formula; symmetry; method; formation energy from the elements [eV/atom]
SrCo2GeN; Cmcm; r²SCAN+rVV10; -0.4